Calculated properties

With r2SCAN, we obtain for Mg14CoSb (space group P-6m2) a Sb NQCC (absolute value) of 89.9 MHz and a highest NQR transition frequency for Sb of 27.0 MHz.